{"compound": "VMg4O5", "space_group": "No. 12", "system": "temperature: 300, mass of: V, mass: 24.3", "method": "Boltzmann equation in r²SCAN+U, with V's mass set to 24.3", "remark": "without scattering by spins", "average lattice thermal conductivity at 300 K (BTE, r2SCAN+U) with the atomic mass of one element changed [W/m·K]": 34.40, "lattice thermal conductivity along the most conductive direction at 300 K from the Boltzmann transport equation (r2SCAN+U, atomic mass of one element changed) [W/m·K]": 39.67, "minimum over directions of the lattice thermal conductivity κl at 300 K from r2SCAN+U Boltzmann transport with mass substitution on one element [W/m·K]": 28.44, "lattice thermal conductivity anisotropy ratio κ_max/κ_min at 300 K (BTE, r2SCAN+U, one element's mass changed)": 1.39, "directionally averaged lattice thermal conductivity of the isotopically pure crystal at 300 K from the Boltzmann transport equation using r²SCAN+U, with an altered atomic mass for one element [W/m·K]": 37.51, "lattice thermal conductivity along the a axis at 300 K from the Boltzmann transport equation using r²SCAN+U, with the mass of one element altered [W/m·K]": 34.22}